DFT results

According to transition-state theory on r2SCAN+rVV10, the reaction O-H* + O-Zr(OH)3* → (O)2Zr(OH)2* + H2O (condensation; following O-H* + ZrCl4 → O-ZrCl3* + HCl and then O-ZrCl3* + H2O → O-ZrCl2(OH)* + HCl and then O-ZrCl2(OH)* + H2O → O-ZrCl(OH)2* + HCl and then O-ZrCl(OH)2* + H2O → O-Zr(OH)3* + HCl; the grafted Zr is bonded to one O and two OH of the surface) on hydroxylated α-Al2O3(0001) surface bearing 15.3 bridging OH per nm² (calculated in a cell of 1.37 square nanometers) (remark: not checked against measurements; the products lie above the transition state) has a log₁₀(k/s⁻¹) for barrier crossing at 100 °C of 5.9, a log₁₀(k/s⁻¹) for barrier crossing at 200 °C of 7.4, a log₁₀(k/s⁻¹) for barrier crossing at 300 °C of 8.5 and a log₁₀(k/s⁻¹) for barrier crossing at 400 °C of 9.2.